Calculated properties

ThO(CN2) (#12) was studied in r2SCAN, where its mean atomic volume equals 15.0 Å³/atom.
yttrium niobium nitride (YNb3N4) (#166) was studied in r2SCAN, where its mean atomic volume equals 11.5 Å³/atom.